| crystal | space group | system | functional | remark | result |
|---|---|---|---|---|---|
| PdAuCu₂Sn₂ | Imma, No. 74 | - | r²SCAN | doubtful: two programs disagree under PBEsol | reflectance at 589 nm 67.40 %; extinction coefficient at 589 nm 3.737; refractive index at 193 nm 1.080 |
| SnSbSe₃ | R3̄, No. 148 | - | EV93 | - | reflectance at 589 nm 39.36 %; refractive index at 589 nm 3.960; extinction coefficient at 589 nm 1.234; refractive index at 193 nm 1.477; extinction coefficient at 193 nm 2.009 |
| Sc₂Zn₂Si | C2/m, No. 12 | - | PBEsol | - | reflectance at 589 nm 49.13 %; refractive index at 589 nm 3.206; extinction coefficient at 589 nm 2.742; refractive index at 193 nm 1.182; extinction coefficient at 193 nm 2.188 |
| thortveitite-type Zn₂V₂O₇ | - | - | r²SCAN | doubtful: two programs disagree under PBEsol | reflectance at 589 nm 20.43 %; extinction coefficient at 193 nm 1.446 |
| WPt₃Ag₂ | P4/mmm, No. 123 | - | PBEsol | - | reflectance at 589 nm 59.95 %; refractive index at 589 nm 3.073; extinction coefficient at 589 nm 3.755; refractive index at 193 nm 1.474; extinction coefficient at 193 nm 1.820 |
| Ba₂Mg₆Si₃ | P6̄2m, No. 189 | - | r²SCAN | - | reflectance at 589 nm 49.45 %; refractive index at 589 nm 4.294; extinction coefficient at 589 nm 2.439; refractive index at 193 nm 0.623; extinction coefficient at 193 nm 1.677 |
| Mg₄HfZr₃Rh₄Ga₄ | P4̄3m, No. 215 | - | r²SCAN | doubtful: the k-mesh, or the interpolation on it, may be too coarse | reflectance at 589 nm 44.31 %; refractive index at 589 nm 3.027; extinction coefficient at 589 nm 2.350 |
| β-NiMn | - | - | PBEsol | - | reflectance at 589 nm 47.92 %; refractive index at 589 nm 3.340; extinction coefficient at 589 nm 2.611; refractive index at 193 nm 1.014; extinction coefficient at 193 nm 1.522 |
| Ca₂RuIrO₆ | C2/m, No. 12 | - | r²SCAN | doubtful: the run may have ended in a false, metastable or unconverged electronic or spin state | reflectance at 589 nm 17.79 %; refractive index at 589 nm 2.433; extinction coefficient at 589 nm 0.230; refractive index at 193 nm 2.172 |
| Na₃TeF | Pm3̄m, No. 221 | I_Te, 1 out of 8 | MS-PBEl | doubtful | reflectance at 589 nm 5.473 %; refractive index at 589 nm 1.591; extinction coefficient at 589 nm 0.138; refractive index at 193 nm 1.846; extinction coefficient at 193 nm 1.207 |
| InAgGa2S4 | I4/m | - | SCAN | - | reflectance at 589 nm 24.40 %; refractive index at 193 nm 1.913 |
| ZrW2MoSe5S3 | Pm | - | GAM | - | reflectance at 589 nm 37.34 %; refractive index at 589 nm 3.997; refractive index at 193 nm 1.781; extinction coefficient at 193 nm 2.073 |
| RuAl₂ | I4/mmm, No. 139 | - | PBEsol | - | reflectance at 589 nm 45.32 %; refractive index at 589 nm 4.871; refractive index at 193 nm 2.059; extinction coefficient at 193 nm 3.099 |
| Ni3Sn-type Ni₃In | - | - | r²SCAN | doubtful: two programs disagree under PBEsol | reflectance at 589 nm 63.41 %; extinction coefficient at 589 nm 3.714 |
| Ba₂TaNbO₆ | Fm3̄m, No. 225 | - | LDA | - | reflectance at 589 nm 5.341 %; refractive index at 589 nm 0.986; extinction coefficient at 589 nm 0.471; refractive index at 193 nm 1.789; extinction coefficient at 193 nm 1.467 |
| L12 AgCu3 | Pm-3m | neutral Ag vacancy, 32-atom cell | PBEsol | - | reflectance at 589 nm 66.66 %; refractive index at 589 nm 1.245; extinction coefficient at 589 nm 3.146; refractive index at 193 nm 1.074; extinction coefficient at 193 nm 1.387 |
| TaSn3Te4S2Se2 | Pm | - | rev-vdW-DF2 | - | reflectance at 589 nm 41.24 %; refractive index at 589 nm 2.756; extinction coefficient at 589 nm 2.157; refractive index at 193 nm 1.174; extinction coefficient at 193 nm 2.154 |
| MgSc2Sn2 | P4/mbm | - | r²SCAN | - | reflectance at 589 nm 51.78 %; refractive index at 589 nm 2.865; extinction coefficient at 589 nm 2.971; refractive index at 193 nm 0.964; extinction coefficient at 193 nm 2.382 |
| KTaO3 | Pm-3m | - | r²SCAN | doubtful: two programs disagree under PBEsol | reflectance at 589 nm 16.07 %; extinction coefficient at 193 nm 1.625 |
| Ca₂AgCu₃P₄ | P4̄m2, No. 115 | Sb_P (site 3 of 3), Sb doping level: 12.5% | r²SCAN | - | reflectance at 589 nm 29.33 %; refractive index at 589 nm 2.828; refractive index at 193 nm 1.495; extinction coefficient at 193 nm 1.863 |
| rutile SnO₂ | - | Ge_O, Ge doping level: 12.5% | r²SCAN | - | reflectance at 589 nm 19.79 %; refractive index at 589 nm 2.252; extinction coefficient at 589 nm 0.809; refractive index at 193 nm 2.209; extinction coefficient at 193 nm 0.966 |
| hexagonal ScRuSi | - | - | r²SCAN | - | reflectance at 589 nm 49.57 %; refractive index at 589 nm 3.518; extinction coefficient at 589 nm 2.737; refractive index at 193 nm 1.707; extinction coefficient at 193 nm 2.187 |
| Mg4Hf3ZrRh4Ga4 | P-43m | - | PBEsol | doubtful: the k-mesh, or the interpolation on it, may be too coarse | reflectance at 589 nm 44.02 %; refractive index at 589 nm 3.257; extinction coefficient at 589 nm 2.270 |
| Mn₃WO₆ | R3̄, No. 148 | Ta_W (site 1 of 2), 1 out of 4 | r²SCAN+rVV10 | not the ground state | reflectance at 589 nm 17.88 %; refractive index at 589 nm 1.965; extinction coefficient at 589 nm 0.883; refractive index at 193 nm 2.119; extinction coefficient at 193 nm 0.992 |